a-InGaZnO4 (low density, 4.75 g/cc), Zn atom (bonded to 4 O at 1.91 to 2.07 Å), quenched, defect-free, sample ID 1 by r²SCAN (remark: such values missed their lab check; a learned potential made the glass) => QCC C_Q for Zn-67 -11.9 MHz, EFG tensor asymmetry 0.64